DFT results

Within r2SCAN, Ar trapped at a vacancy in W (space group Im-3m) (Ar next to 14 W) is found to have an Ar Bader charge of -0.30 e and a volume of the Ar atom's Bader basin of 13.8 Å^3.
Within r2SCAN, an argon interstitial in Pd (space group Fm-3m) (alternative low site, Ar in a 6-fold Pd environment, host Pd displaced, 1.38 Å from the nearest perfect-lattice Pd site) (remark: run without spin, though r2SCAN would give the crystal moments) is found to have an Ar Bader charge of -0.08 e and a volume of the Ar atom's Bader basin of 13.0 Å^3.